Simulation summary

Crystal	Symmetry	Functional	Relative energy vs. the Amm2 polymorph [meV per atom]
tetragonal BaO₃Ti	P4mm	WC	0.72